Computed values

amorphous SiO2 with 4.1 F per nm², etch step (*O)SiF3 + FNO(g) → *ONO + SiF4(g) (FNO breaking the last Si-O back bond; once the site has reacted with 2 HF), at the Si that starts bonded to F at 1.56, F at 1.57, F at 1.57 and O at 1.60 Å, whose 1.60 Å bond breaks, 1.45 nm² cell by rev-vdW-DF2//r2SCAN+rVV10 (remark: not checked against measurements; a better way to the gas may need less; one patch of a glass that a learned potential made; one site of one small amorphous model; the surface is metastable, as it has a lower form) → desorption energy of the gaseous product 0.04 eV
hydroxylated monoclinic HfO<sub>2</sub>(-111) slab carrying 2.3 bridging and 2.3 terminal OH groups per square nanometer, band of the O-H stretch of hydrogen-bonded OH bonded to two Hf (the highest in wavenumber of 3 such; one mode per cell) at the reacting site after the step O-H* + TiCl4 → O-TiCl3* + HCl, 1.3 nm² cell by rev-vdW-DF2 (remark: such values missed their lab check in r2SCAN+rVV10; the product may have lower forms) → harmonic wavenumber 3429 cm-1